{"compound": "NbN", "space_group": "P-6m2", "system": "dissolved Rh, rich limits set by the pure elements or spontaneous vacancies, ignoring other compounds", "method": "optB86b-vdW on r2SCAN geometries", "remark": "the same calculation in r2SCAN missed its lab check; this route is in doubt", "equilibrium activation energy Q for diffusion via N vacancies in the Nb-rich limit, measured from its lowest-energy site [eV]": 6.72, "equilibrium Ea for N-vacancy-assisted diffusion from the ground-state site, N-rich [eV]": 14.73}